Calculated properties

[DFT (r2SCAN)] cubic SrTiO3 [Pm-3m], Zr substituting for Sr, 12.5% Zr (remark: doubtful: the cells may differ in a second way, such as a distortion that only some of them made, so their differences needn't come from the stated change): lattice parameter along the a axis = 3.895 Å, average distance from the dopant site to its 12 nearest neighbors = 2.634 Å, relative variation of the volume per atom = -0.882 %
[DFT (r2SCAN)] orthorhombic Ni6TiSi2Ge2 [Amm2]: density of states N(E) averaged over approximately E_F ± 0.4 eV = 0.541 states/eV per atom, mixing energy relative to Ni6TiGe4 and Ni6TiSi4 in the P-6m2 structure = -12.16 meV per atom
[HSE03] CsCl2 [C2/m], (010) surface, 7.1 Å film: E_vac − E_VBM = 5.72 eV
[HSE12s] orthorhombic NbGeTe4 [Cmc21], sheet, number of layers: 1: work function φ = 4.54 eV
[r2SCAN+D4] rhombohedral ordered Ga0.75Al0.25N (11-20) [R3m], 6.3-Å-thick slab: conduction band minimum below the vacuum level = 3.71 eV
[DFT (r2SCAN)] monoclinic Ta5Pt (100) [C2/m], 14.4-Å-thick slab: density of states N(E) averaged over approximately E_F ± 0.2 eV = 0.918 states/eV per atom
[DFT (PBEsol)] monoclinic Sr3LaPd4As4 [C2/m] (remark: doubtful): density of states N(E) averaged over approximately E_F ± 0.4 eV = 0.517 states/eV per atom, mixing energy relative to LaPdAs and SrPdAs in the P63/mmc structure = -5.194 meV per atom
[PET-MAD-S 1.6 (machine-learned potential)] hexagonal Sr2Mg6Sn3 [P-62m]: C44 = 21.39 GPa, polycrystalline Poisson's ratio ν (Hill average) = 0.228, isotropic aggregate V_P = 4.214 km/s, speed of sound (shear waves, polycrystal) = 2.500 km/s, θ_D from elastic constants = 270.8 K
[hybrid DFT (HSE06)] tetragonal Ba2Au5Ge3 [P-4m2], Vac_Ba^{0} center, supercell of 30 atoms: density of states N(E) averaged over approximately E_F ± 0.4 eV = 0.308 states/eV per atom
[v2-sregTM] tetragonal CaCo2SiGe [I4mm], In_Ge center, doped with 20% indium: density of states N(E) averaged over approximately E_F ± 0.4 eV = 0.490 states/eV per atom
[DFT (LDA)] hexagonal CaPtAs (11-20) [P-6m2], 4.2-Å-thick slab: density of states N(E) averaged over approximately E_F ± 0.2 eV = 0.680 states/eV per atom
[DSH] tetragonal In3GaAl4N8 [P-4], Ga_In^{0} center (site 2 of 2), supercell of 32 atoms: theoretical largest gap near E_F = 3.438 eV, theoretical energy gap between occupied and unoccupied states = 3.438 eV
[OFR2] monoclinic Hf2BiSb5 [Cm] (remark: doubtful: it includes the strain energy of another functional's geometry): mixing energy relative to HfBi3 and HfSb3 in the Cmcm structure = 6.217 meV per atom
[SG4] monoclinic ordered Hg0.5Zn0.5Se [Cm] (remark: doubtful: it includes the strain energy of another functional's geometry): E_form = -0.39 eV atom⁻¹
[DFT (PBEsol)] Ti4FeZn [P4/mmm], (110) surface, 10.4 Å film: average distance from each atom to its closest neighbor = 2.566 Å, film thickness t from the outermost nuclear positions = 8.220 Å, shortest interatomic distance = 2.393 Å
[DFT (PBEsol)] cubic VCrMnSi (110) [F-43m], 4.0-Å-thick slab (remark: doubtful): work function φ = 4.70 eV
[HSEsol+SOC] monoclinic Hf2CoSn (010) [P21/m], 3.6-Å-thick slab: density of states N(E) averaged over approximately E_F ± 0.2 eV = 0.598 states/eV per atom
[DFT (r2SCAN)] Ti2CuAl3 [P63/mmc], neutral Ti-on-Al antisite, 36-atom cell: density of states N(E) averaged over approximately E_F ± 0.4 eV = 0.565 states/eV per atom, spin polarization near the Fermi level = -26.34 %, net μ_spin per cell = 9.706 μB, largest atomic spin magnetic moment = 0.792 μB
[hybrid DFT (HSE06)] rhombohedral Sc4Ir2Au [R-3m], Mg_Sc center (11-fold site), 1 out of 16: density of states N(E) averaged over approximately E_F ± 0.4 eV = 0.471 states/eV per atom
[hybrid DFT (HSE06)] Zr2Ni4InGa [P-3m1], (11-20) surface, 10.4 Å film: density of states N(E) averaged over approximately E_F ± 0.2 eV = 0.485 states/eV per atom
[PET-OMAD-S (machine-learned potential)] hexagonal ordered Cs0.5K0.5S [P-62m]: C44 = 14.33 GPa, maximum zone-centre vibrational frequency of the computational cell = 482.9 1/cm, mixing energy relative to KS and CsS in the P-62m structure = 9.936 meV per atom, polycrystalline Poisson's ratio ν (Hill average) = 0.278, isotropic aggregate V_P = 3.240 km/s, speed of sound (shear waves, polycrystal) = 1.797 km/s
[EAM (force field)] Pt5Cu3 [R-3m]: Voigt–Reuss–Hill shear modulus = 61.63 GPa, Young's modulus (Voigt–Reuss–Hill average) = 169.4 GPa, C11 = 332.1 GPa, C12 = 188.1 GPa, C13 = 161.4 GPa, C33 = 333.2 GPa
[r2SCAN+D4] hexagonal CsRbLa2O4 (11-20) [P-6m2], 3.7-Å-thick slab: conduction band minimum below the vacuum level = 0.68 eV
[DFT (r2SCAN)] tetragonal MnNiCu2 (100) [I4/mmm], 7.0-Å-thick slab: work function φ = 4.31 eV